Calculated properties

Q: What does r²SCAN give for an O atom (bonded to 2 In, 1 Ga and 1 Zn; 3.98 Å from the defect) at interstitial H (charge +1; as a hydroxyl; nearest metals Ga at 2.3 Å, In at 2.8 Å, In at 2.9 Å, In at 3.2 Å and In at 3.3 Å) in amorphous InGaZnO4 of low density (5.53 g/cm³) (remark: not checked against measurements; a learned potential made the glass; without the cell's charged background, about 0.2 eV higher per unit of positive charge; with the core hole its sign may differ)?
A: The initial-state chemical shift of the O 1s binding energy from its mean in the defect-free film is 0.43 eV and the initial-state ΔBE(O 1s) vs. the same atom without the defect is 0.10 eV.